Computed values

formula  system  functional  remark  stable charge with the Fermi level at the VBM of 4H-SiC [e]  stable charge with the Fermi level at the CBM of 4H-SiC [e]
a C dangling bond (backed by three Si) with added Br near the interface of SiO2 on the polar faces of 4H-SiC  0.9 Å into the 4H-SiC from interface 2, the C face, (000-1), of 4H-SiC against SiO2  HSE06  one site in one model; shallow levels aren't counted; a lower structure may be missing; its depth differs with its charge  1  0.00